DFT results

[GW (G0W0@LDA)] ScInN2 (P4/mmm), at 12 GPa: computed smallest direct gap = 2.239 eV